Calculated properties

[r2SCAN] NaSn2SbS4 (space group Cm): mean atomic volume = 25.4 A^3/atom